Calculated properties

crystal  case  functional  remark  result
HfF4(100)  ligand transfer F* + Al(CH3)3 → CH3* + AlF(CH3)2, which hands CH3 to a top Hf atom (originally bonded to 6 F; already with 1 CH3 in place of as many F), 1.52 nm² cell  RPBE//r²SCAN+rVV10  not checked against measurements; the product has a lower form  reaction energy (from the separated reactants to the separated products) 1.05 eV; desorption energy of the gaseous product 0.96 eV
the reaction Si2H6* + Cl* → SiH3SiH2* + HCl* on Mo(321) precovered with 7.2 Cl per nm²  1.11 nm² cell  optB88-vdW//rev-vdW-DF2  not checked against measurements; the layer rearranges into a higher form than its reference, and a lower one may exist; an adsorbed state may be short-lived; it may split as it lands; an adsorbate has partly split  reaction energy (each species adsorbed separately) 0.64 eV
adsorbate-free Ir(111)  reaction Mo(CO)6 → Mo(CO)5* + CO* (dissociative adsorption), in-plane supercell area 1.02 nm²  RPBE//r²SCAN+rVV10  not checked against measurements; other bonds change too  reaction energy (from the separated reactants to the product) -1.49 eV
cleavage of CO₂* into CO* and O* on Rh(211) with 9.4 CO per nm² preadsorbed  slab cell with a surface area of 1.07 nm²  rev-vdW-DF2  not checked against measurements  reaction energy (each species adsorbed separately) 0.34 eV
clean GaP(110)  reaction Mg (adatom) + Ga (top layer) → Mg (top layer) + Ga (adatom) (an adatom's exchange into the top layer), 1.25 nm² cell  r²SCAN+rVV10  not checked against measurements  reaction energy 0.08 eV
Al(CH₃)₂Cl* dissociating to Al(CH₃)Cl* + CH₃* on Al/Cu-terminated η2 CuAl(001) in the b < c < a axis convention  -  rev-vdW-DF2  this method puts whole depositions too far uphill  reaction energy (each species adsorbed separately) -0.12 eV
Ge(100)-(2×1) surface with one OH and one H per dimer (all OH on the same side of the dimer row)  etch step (*Ge)2(*GeH)Ge(OH) + HBr(g) → (*Ge)(*GeH)GeBr(OH) + *GeH (HBr breaking the Ge-Ge back bond), reacting Ge with initial Ge–O 1.80 Å and Ge–Ge 2.44, 2.45, 2.52 Å, 2.44 Å bond cleaved, 1.28 nm² supercell  rev-vdW-DF2//r²SCAN+rVV10  not checked against measurements  reaction energy (from the separated reactants to the product) -0.40 eV
surface reaction CH₃O_ads → CH₃_ads + O_ads on tetragonal MoSi₂(110) terminated by both Mo and Si atoms  -  RPBE//rev-vdW-DF2  not checked against measurements  reaction energy (each species adsorbed separately) -0.57 eV
adsorbed MoO(OH)Br₂ + adsorbed H → adsorbed MoOBr₂ + adsorbed H₂O on Si-terminated Mo₅Si₃(110)  -  r²SCAN+rVV10//rev-vdW-DF2  this method puts whole depositions too far uphill  reaction energy (each species adsorbed separately) 0.90 eV
reaction Zr(CH3O)(MeCp)2(CH3)* → Zr(cyclo[C(CH3)CHCCHCH])(CH3O)(MeCp)(CH3)* + H* on Al-terminated D023-ZrAl3(110)  -  rev-vdW-DF2  this method puts whole depositions too far uphill  reaction energy (each species adsorbed separately) -0.37 eV
reaction HfCp2NCl* → HfCp2Cl* + N* on Hf/N-terminated HfN(100)  -  RPBE//rev-vdW-DF2  this method puts whole depositions too far uphill  reaction energy (each species adsorbed separately) 2.93 eV
surface reaction Ta(CH₃O)₄(NH)(ads) → Ta(CH₃OH)(CH₃O)₃N(ads) on N-terminated ε-TaN(101̄1)  -  r²SCAN+rVV10//rev-vdW-DF2  this method puts whole depositions too far uphill  reaction energy (each species adsorbed separately) 0.53 eV